First-principles data

Calculations on neodymium indate perovskite with HSE06 (remark: without spin-orbit coupling) yield a HSE06 Fermi surface complexity factor for electrons of 1, a HSE06 electron effective mass along the lightest direction of 0.37 m₀, a maximum eigenvalue of the electron effective mass tensor at the HSE06 level of 0.43 m₀, a smallest HSE06 direct gap between the first and second conduction bands near the band edge of 2.24 eV, an assured HSE06 conduction-band complexity factor of 1 and an assured m*_DOS,e (HSE06) of 0.39 m₀.
Calculations on ZnSO4 (zinc sulfate) [I-4] with HSE06 yield a HSE06 Fermi surface complexity factor for electrons of 1, a HSE06 electron effective mass along the lightest direction of 0.57 m₀, a maximum eigenvalue of the electron effective mass tensor at the HSE06 level of 0.61 m₀, an assured HSE06 conduction-band complexity factor of 1, an assured m*_DOS,e (HSE06) of 0.59 m₀ and a minimum vertical separation between the two lowest conduction bands near the CBM (HSE06, up to 5 eV) of 3.62 eV.
Calculations on InGaO3 [Pnma] with HSE06 yield a HSE06 Fermi surface complexity factor for electrons of 1, a HSE06 electron effective mass along the lightest direction of 0.25 m₀, a maximum eigenvalue of the electron effective mass tensor at the HSE06 level of 0.27 m₀, a smallest HSE06 direct gap between the first and second conduction bands near the band edge of 1.69 eV, an assured HSE06 conduction-band complexity factor of 1 and an assured m*_DOS,e (HSE06) of 0.26 m₀.
With HSE06, we obtain for Ba2As2O7 [P-1] a HSE06 Fermi surface complexity factor for electrons of 1, a HSE06 electron effective mass along the lightest direction of 0.45 m₀, a maximum eigenvalue of the electron effective mass tensor at the HSE06 level of 0.53 m₀, a smallest HSE06 direct gap between the first and second conduction bands near the band edge of 0.80 eV, an assured HSE06 conduction-band complexity factor of 1 and an assured m*_DOS,e (HSE06) of 0.48 m₀.